Calculated properties

the MoGeSi(100) surface [P4/nmm, No. 129] (3.4 Å film) was studied in GGA-PBEsol, where its density of states within about 0.2 eV of the Fermi level equals 0.304 states/eV per atom.
Within LDA, the (010) surface of BeHgZnTe3 [Imm2] (8.5 Å film) is found to have an electron affinity of 3.9 eV.
Within r²SCAN, a neutral O vacancy in KLi6BiO6 [R-3m] (28-atom cell, from the pure elements) (remark: doubtful: two programs disagree under PBEsol) is found to have a formation energy of 3.6 eV.
MgZn$_5$SeTe$_5$ [P1, No. 1] was studied in HSEsol, where its computed widest gap near the Fermi level equals 2.023 eV and its computed gap between filled and empty levels equals 2.023 eV.
Within GGA-PBEsol, the Ru$_2$Rh$_3$Pt$_4$(100) surface [C2/m, No. 12] (21.8 Å film) is found to have a surface energy of 3.1 J/m2.
Within mBEEF, MgCdCu$_3$Ga [P6$_3$mc, No. 186] (remark: doubtful: it includes the strain energy of another functional's geometry) is found to have an energy of mixing from Mg2Cu3Ga and Cd2Cu3Ga in the P63/mmc structure of -28.52 meV/atom.
A Mg-on-Al substitution (Mg$_{Al}$) in Ti$_2$AlN [P6$_3$/mmc, No. 194] (1 in 8) was studied in MACE-MPA-0 (machine-learned potential), where its substitution energy equals 1.2 eV.
the V$_8$Mo(100) surface [I4/mmm, No. 139] (8.9 Å film) was studied in HISS (remark: doubtful: it includes the strain energy of another functional's geometry), where its surface energy equals 2.7 J/m2.
Cs$_2$LuAgBr$_6$ [Fm$\bar{3}$m, No. 225] was studied in optB88-vdW, where its computed widest gap near the Fermi level equals 3.053 eV and its computed gap between filled and empty levels equals 3.053 eV.
A sheet of NbNiTe5 [Cmcm] (2 layers) was studied in rev-vdW-DF2, where its computed band gap equals 0.0 eV.
Within GGA-PBEsol, the arsenopyrite-type FeAsSe(010) surface (5.8 Å film) is found to have an electron affinity of 4.7 eV.
Within LDA, a neutral O vacancy defect (v$_{O}$) (site 4 of 6) in ScZn$_3$InO$_6$ [R3m, No. 160] (33-atom cell, from the pure elements) (remark: doubtful: it includes the strain energy of another functional's geometry) is found to have a formation energy of 6.5 eV.
A Ni-on-Zn substitution (Ni$_{Zn}$) in wurtzite-derived ZnSiN$_2$ (1 in 8) was studied in HSE, where its computed widest gap near the Fermi level equals 3.661 eV, its computed gap between filled and empty levels equals 3.661 eV, its net spin moment of the cell equals 2 μB and its largest spin moment on one atom equals 1.660 μB.
the BaSr$_2$Ca$_4$(11$\bar{2}$0) surface [P3m1, No. 156] (6.0 Å film) was studied in HSE (remark: doubtful: it includes the strain energy of another functional's geometry), where its surface energy equals 0.4 J/m2.
A neutral Fe vacancy defect (Va$_{Fe}$) in Ta$_6$VFe [I4/mmm, No. 139] (32-atom cell, from the pure elements) was studied in PET-OMat-S (machine-learned potential), where its formation energy equals 3.0 eV.
Within LDA, a Pb-on-Bi substitution (Pb$_{Bi}$) in Bi$_2$InS$_4$Cl [C2/m, No. 12] (1 in 6) (remark: doubtful: the moment doesn't fit the electron count, so bands are partly filled on this k-mesh) is found to have a net spin moment of the cell of 0.697 μB and a largest spin moment on one atom of 0.129 μB.
the Zr$_4$FeCu$_3$(110) surface [P4/mmm, No. 123] (6.8 Å film) was studied in HSE (remark: doubtful), where its work function equals 3.8 eV.
Within r2SCAN-L, a neutral Y vacancy defect (v$_{Y}$) (site 2 of 2) in MgY$_2$HfO$_6$ [R3, No. 146] (40-atom cell) is found to have a net spin moment of the cell of 3 μB and a largest spin moment on one atom of 0.547 μB.
Mg2Cu3Ga [P63/mmc] was studied in r²SCAN, where its formation energy equals -0.2 eV/atom.
A Cr-on-Mo substitution (Cr$_{Mo}$) in ZrWMo$_2$S$_8$ [P$\bar{6}$m2, No. 187] (1 in 6) was studied in rVV10, where its substitution energy equals 1.0 eV.
Within r²SCAN, In$_3$GaP$_3$Sb [Amm2, No. 38] is found to have a volume of 26 Å³/atom.
MnSnSe$_4$ [P2/m, No. 10] was studied in r²SCAN, where its computed band gap equals 0.0 eV.
A neutral Pt-on-Au antisite in BaMg2PtAu [I4mm] (25-atom cell, from the pure elements) was studied in LDA (remark: doubtful: it includes the strain energy of another functional's geometry), where its formation energy equals -0.2 eV.
A neutral Zr vacancy defect (v$_{Zr}$) (site 1 of 4) in Zr$_7$CrN$_8$ [R$\bar{3}$m, No. 166] (48-atom cell) was studied in PBEsol+DMFT, where its largest lasting moment of a d shell in the paramagnet equals 2.459 μB and its largest instantaneous moment of a d shell equals 2.786 μB.